Calculated properties

In2GaAs3 (C2/m), +2% biaxial strain in the (001) plane
functional: DFT-r2SCAN
V/N: 23.4 Å³ per atom